At the scalar-relativistic PBE0 level, an isolated neutral S–Mn atom pair (lowest electronic state obtained, classical binary collision, repulsive part of the potential only, energy in the centre-of-mass frame) (remark: not checked against measurements) shows a momentum-transfer cross section (at 100 eV) of 3.00 Å², a momentum-transfer cross section (at 300 eV) of 1.81 Å², a momentum-transfer cross section (at 1000 eV) of 0.898 Å² and a momentum-transfer cross section (at 3000 eV) of 0.412 Å².